| Compound | Space group | System | Functional | Remark | Result |
|---|---|---|---|---|---|
| Mn2La3Sb3O14 | R-3m | Sn dopant on a Sb site (Sn_{Sb}), 1 in 6 | DFT (r2SCAN) | - | lattice constant a 7.543 Å; lattice constant c 17.79 Å; mean distance from the doped site to its 6 nearest neighbours 2.064 Å; change in volume per atom -0.713 % |
| ThCs2Cl6 | Fm-3m | (111) slab, 18.5 Å film | MACE-MPA-0 (machine-learned potential) | - | surface energy 0.0 J/m2 |
| AlCo2Zr2 | Immm | - | SevenNet-l3i5 (machine-learned potential) | - | volume 16 Å³/atom |
| Ti3Ba4O10 | Fmm2 | P dopant on an O site (P_{O}) (site 2 of 4), 1 in 20 | DFT-PBEsol | - | substitution energy 5.6 eV |
| D022 Al3Nb | - | Pt dopant on a Nb site (Pt_{Nb}), 1 in 9 | DFT (r2SCAN) | - | lattice constant a 3.849 Å; lattice constant c 8.461 Å; mean distance from the doped site to its 12 nearest neighbours 2.801 Å; change in volume per atom -0.280 % |
| SrLa4Ag5 | P4/mmm | (110) surface, 10.7 Å film | HISS | doubtful: it includes the strain energy of another functional's geometry | surface energy 0.8 J/m2 |
| cotunnite-type MnF2 | - | (001) slab, 6.9 Å film | DFT-PBEsol | not the ground state; doubtful: the cells may differ in a second way, such as a distortion that only some of them made, so their differences needn't come from the stated change | surface energy 0.1 J/m2 |
| Al3Ru4Mo | I4/mmm | Ir dopant on a Ru site (Ir_{Ru}), 1 in 16 | r2SCAN+rVV10 | doubtful | density of states within about 0.4 eV of the Fermi level 0.351 states/eV per atom |